Simulation summary

DFT (PBEsol) predicts that Y₃LuW₄N₁₂ (#5) has a formation energy referenced to the C2/c phases of YWN₃ and LuWN₃ of -5.598 meV/atom.